First-principles data

rhombohedral ordered Ta0.5Nb0.5S2 (No. 160)
functional: r2SCAN, from the optical spectrum
ω_p,intra: 2.90 eV

tetragonal ordered Sn0.625Ge0.125Si0.25 (No. 82)
functional: r2SCAN
enthalpy of formation: 0.1 eV atom⁻¹

3R-CuInO2
functional: HSE06
calculated E_g (direct): 2.67 eV
calculated band-gap energy (incl. SOC): 1.72 eV

orthorhombic CuAlSiAs2S (No. 20)
functional: r2SCANh
calculated bandgap energy: 1.2 eV